Simulation summary

HSE06 run on F on O's site in amorphous In-Ga oxide (In:Ga = 1:5), mean over 9 sites with 2 Ga around the defect's anion, Fermi level at the conduction band minimum, against ½F2 and ½O2 (remark: a learned potential made the glass; not checked against measurements) finished: formation energy (charge +1) = -0.32 eV
RPBE//rev-vdW-DF2 run on Ru(CH3NC(CH3)NCH2)(Me-amd) adsorbed on Ru(10-15), Me-amd: N,N'-dimethylacetamidinate (remark: the same calculation in rev-vdW-DF2 missed its lab check) finished: formation energy (against Ru(s), CH4(g), NH3(g) and H2(g)) = 9.69 eV
HSE06 (relaxed in HSE06) run on interstitial O in amorphous In-Zn oxide (In:Zn = 5:1), at a site where it rests at charge 0 as a peroxide ion, with O bonded to Zn at 1.95 Å, In at 2.36 Å, and O bonded to Zn at 2.12 Å, In at 2.15 Å, Fermi level at the conduction band minimum, against ½O2 (remark: a learned potential made the glass; not checked against measurements, and a related check on crystals missed; one site in one model; includes a lasting rearrangement of the glass) finished: formation energy (charge -1) = 0.54 eV, formation energy (charge -2) = -0.45 eV
rev-vdW-DF2 run on CF3C(O)CC(CF3)O adsorbed on Al/Cu-terminated η2-CuAl(001) (axes b < c < a) (remark: this method missed its lab check) finished: formation energy (against H2O(g), CH4(g), HF(g) and H2(g)) = 7.58 eV
rev-vdW-DF2 run on CH2CHO adsorbed on Pt(111) (remark: this method missed its lab check) finished: formation energy (against CH4(g), H2O(g) and H2(g)) = 2.21 eV
r2SCAN run on hafnium carbide (Fm-3m, cubic), neutral Hf vacancy (V_{Hf}), element-rich limits at μ_i = μ_i(pure element) or where a vacancy formation energy reaches zero, other compounds neglected (remark: not checked against measurements; the vacancy reconstructs) finished: formation energy (Hf-rich) = 8.29 eV, formation energy (C-rich) = 6.85 eV
optB88-vdW//rev-vdW-DF2 run on CH2CC adsorbed on the Al/Ru termination of RuAl(110) (remark: the same calculation in rev-vdW-DF2 missed its lab check) finished: formation energy (against CH4(g) and H2(g)) = 3.54 eV
optB88-vdW//rev-vdW-DF2 run on NiCl* on CH3-precovered Ni-terminated δ-Ni2Si(100) (cell axes ordered b < a < c, 7.6 CH3 per nm²), in-plane cell area 1.05 nm² (remark: the same calculation in rev-vdW-DF2 missed its lab check on clean surfaces; the surface itself rearranges; the layer rearranges into a higher form than its reference, and a lower one may exist; the search may have missed a lower arrangement of the layer) finished: formation energy (against Ni(s), HCl(g) and H2(g)) = -0.57 eV, change in adsorption energy from the clean surface (positive if weaker) = 0.76 eV
r2SCAN+rVV10//rev-vdW-DF2 run on SiH3SiHSiH3/Mo3Si(110) (Si termination, N(CH3)2 precoverage 3.7 nm⁻²), in-plane cell area 1.35 nm² (remark: the same calculation in rev-vdW-DF2 missed its lab check on clean surfaces; the layer rearranges into a higher form than its reference, and a lower one may exist; an adsorbate has partly split; the search may have missed a lower arrangement of the layer) finished: formation energy (against SiH4(g) and H2(g)) = -1.97 eV, change in adsorption energy from the clean surface (positive if weaker) = 0.24 eV
RPBE//rev-vdW-DF2 run on SiHI2 adsorbed on Si-terminated tetragonal MoSi2(112) precovered with 3.6 (Cp) per nm², in-plane cell area 1.65 nm² (remark: the same calculation in rev-vdW-DF2 missed its lab check on clean surfaces; the layer rearranges into a higher form than its reference, and a lower one may exist; the search may have missed a lower arrangement of the layer) finished: formation energy (against HI(g), SiH4(g) and H2(g)) = 0.24 eV
HSE06 run on Al-on-Si substitution near the SiO2/polar Al0.25Ga0.75N interfaces, 1.3 Å into the amorphous SiO2 from interface 2, the N face, (000-1), of Al0.25Ga0.75N against SiO2, at a site bonded to 1 N + 3 O, Fermi level at the VBM of Al0.25Ga0.75N, against fcc Al and Si (remark: one site in one model; a hybrid's energy for a metal is a doubtful reference; not checked against measurements) finished: formation energy (charge +1) = 0.65 eV, formation energy (charge 0) = 1.42 eV, formation energy (charge -1) = 2.23 eV
rev-vdW-DF2 run on HCO on the (110) surface of molybdenum precovered with 3.6 PF3 species per nm², in-plane cell area 1.12 nm² (remark: this method missed its lab check on clean surfaces) finished: formation energy (against CH4(g), H2O(g) and H2(g)) = 0.17 eV, change in adsorption energy from the clean surface (positive if weaker) = -0.02 eV